First-principles data

RPBE run on Zn in fcc Ir (at the Σ3 (112)[11̄0] STGB), 1.38 at/nm² of solute (remark: the same calculation in r2SCAN missed its lab check) finished: segregation energy at the most favorable segregation site, referenced to the lowest-energy bulk Ir site (negative means segregation is favorable) = -0.14 eV
DFT (r2SCAN) run on Pd diffusing along the Ir(111)/TiN(111) CSL interface (Ti termination), coincidence-site match of 16:13 surface cells, θ = 13.9°, TiN strain 0.8%, 0.8% (remark: this method missed its lab check; an idealized interface; metastable, as the host can rebuild around the defect) finished: segregation energy, E_seg, with respect to the most stable bulk site in Ir (negative for attraction) = -0.25 eV